Simulation summary

1. Al₃Ga₂N₃As₂ (#5): HSE Ga₅N₃As₂–Al₅N₃As₂ mixing energy (C2 endmembers as reference) 33.62 meV per atom
2. Al₄GaN₃As₂ (#1): vdW-DF-cx (remark: doubtful: it includes the strain energy of another functional's geometry) Ga₅N₃As₂–Al₅N₃As₂ mixing energy (C2 endmembers as reference) 17.73 meV per atom